DFT results

At the r2SCAN+rVV10 level, Cd4GeSe6 (Cc) shows an energy spacing of the two uppermost valence bands of 0.00 eV. According to r2SCAN+rVV10, TlCaPS4 (P21/m) has an energy spacing of the two uppermost valence bands of 0.10 eV. According to r2SCAN+rVV10, Rb5IBr4 (Immm) has an energy spacing of the two uppermost valence bands of 0.00 eV. According to r2SCAN+rVV10, BeMgTe2 (I-42d) has an energy spacing of the two uppermost valence bands of 0.00 eV.